Computed values

We ran r2SCAN+U+rVV10 shifted to the HSE06 gap on NaTlMnBr6 (P312, no. 149) and found that its calculated energy difference ΔE (absorption onset minus band gap) is 0.38 eV, its photon energy hν at the 10 per micron onset of direct absorption is 1.92 eV, its direct-transition absorption coefficient α(589 nm) is 17 per μm and its ideal solar cell efficiency for a 0.5 μm thick absorber with direct absorption only is 23.2 %.
We ran r²SCAN on matlockite-type SrBrF (P4/nmm) and found that its energy offset between the first and second valence bands is 0.00 eV.
We ran HSE on Rb2LiCrCl6 (P-3m1, no. 164) and found that its calculated band gap is 4.12 eV.
When YMgRh2 (Fm-3m, no. 225) is calculated with r²SCAN, the density of states at the Fermi level is 0.43 per eV per atom.
We ran r²SCAN on KLa(SO4)2·H2O (P3_221, no. 154) and found that its average Bader charge of K is 0.89 e, its average Bader charge of La is 2.36 e, its average Bader charge of H is 0.63 e, its average Bader charge of S is 4.08 e and its average Bader charge of O is -1.41 e.
When trigallium heptachloride (Pna2_1, no. 33) is calculated with r2SCAN+rVV10, the electron DOS effective mass is 3.7 m_0, the 300 K effective density of conduction-band states N_C is 1.8e+20 cm^-3, the energy distance from the lowest conduction band to the next is 0.00 eV, the hole effective mass m_p* is 3.1 m_0, the valence band DOS mass is 2.5 m_0 and the N_v at 300 K is 1e+20 cm^-3.
We ran r²SCAN on La2CoIr3As4 (P-4m2) and found that its formation energy from the elements is -0.86 eV/atom.
We ran r2SCAN+U on Rb3Ce(AsO4)2 (P-3m1, no. 164) and found that its local magnetic moment on Ce is 0.94 μB.
We ran r2SCAN shifted to the HSE06 gap on AcON (C2/m, no. 12) and found that its refractive index along c* at a wavelength of 589 nm is 2.21, its n_b(589 nm) is 3.23 and its index of refraction along a at a wavelength of 589 nm is 4.31.
We ran r²SCAN on Y3Au7Sn3 (P6_3/m, no. 176) and found that its average Bader charge of Y is 1.82 e, its average Bader charge of Au is -0.87 e and its average Bader charge of Sn is 0.21 e.
When Rh3Si2 (P-3m1) is calculated with r²SCAN, the reflectance at 450 nm is 45 %, the reflectance at 550 nm is 50 %, the reflectance at 633 nm is 52 % and the reflectance at 650 nm is 51 %.
When Pd5Zn2In (Pbam, no. 55) is calculated with r²SCAN, the density of states at the Fermi level is 0.25 per eV per atom.
We ran r²SCAN on Mg2PtSi2 (C2/m, no. 12) and found that its real part of the dielectric function at 633 nm is 5.1 and its Im(ε) at 633 nm is 16.
When Sr3P2 (I-42d) is calculated with r2SCAN+rVV10, the hole eff. mass (ab plane) is 0.72 m_0 and the hole effective mass along [001] is 2.5 m_0.
We ran r2SCAN+rVV10 shifted to the HSE06 gap on Cs2HfSeS2 (Cmcm, no. 63) and found that its RI (long-wavelength limit) is 2.12, its high-frequency dielectric constant is 4.50, its index of refraction at 589 nm is 2.24, its optical anisotropy Δn in the long-wavelength limit is 0.118, its Δn at 589 nm is 0.199 and its V-number is 10.
We ran r²SCAN on Ca2AgZn (Amm2, no. 38) and found that its colour parameter L* is 87, its a* (CIELAB colour) is -1, its b* is 4 and its C* is 4.